DFT results

We ran HISS on interstitial H near the interface of SiO2 on the polar faces of Al0.25Ga0.75N (3.6 Å into the amorphous SiO2 from interface 2, the N face, (000-1), of Al0.25Ga0.75N against SiO2, bonded to 1 O at charge +1, bonded to 1 Ga at charge -1) (remark: one site in one model; includes a wider rearrangement of the stack; the same calculation in HSE06 missed its lab check) and found that its (+1/-1) charge transition level above the VBM of Al₀.₂₅Ga₀.₇₅N is 3.78 eV.

We ran HSE06 on a boron dopant on a nitrogen site (BN) in ordered In₀.₁₂₅Al₀.₈₇₅N [Cm, no. 8] (chemically ordered alloy, 2a site, 4 Al neighbors, mean bond length 1.94 Å) (remark: a charge may not be stable; an unsure finite-size correction; the host's gap may be too narrow) and found that its (6+/4+) defect level above the top of the valence band is 0.30 eV and its (6+/4+) defect level below the bottom of the conduction band is 4.24 eV.